{"compound": "CoIr₈Rh₂", "space_group": "C2/m", "system": "(100) slab, 13.2 Å thick", "method": "r2SCAN+rVV10", "remark": "doubtful: it includes the strain energy of another functional's geometry", "E_surf [J m-2]": 3.43}
{"compound": "Ge₃Pd₂", "space_group": "Pnma", "system": "(001) slab, 9.5 Å thick", "method": "DFT-r2SCAN", "E_surf [J m-2]": 1.13}
{"compound": "AgNO3", "space_group": "P21212", "system": "(001) surface, 10.2 Å film", "method": "DFT-r2SCAN", "E_surf [J m-2]": 0.28}
{"compound": "F₆Rb₂Rh", "space_group": "P3̄m1", "system": "(112̄0) slab, 5.9 Å thick", "method": "DFT-r2SCAN", "E_surf [J m-2]": 0.35}